First-principles data

When the (010) surface of CoCuSi2 [Pmc21] (5.6 Å film) is calculated with AM05 (remark: doubtful: it includes the strain energy of another functional's geometry), the surface energy is 1.99 J/m2.
When the (100) surface of Sc4AlN5 [C2/m] (18.2 Å film) is calculated with GGA-PBE, the surface energy is 3.31 J/m2.
When CdZnSSe [P3m1] is calculated with GGA-PBE, the volume is 24.8 Å³/atom.
We ran r²SCAN on the Al4AsSb3(11-20) surface [R3m] (4.3 Å thin film) and found that its electron affinity is 3.65 eV.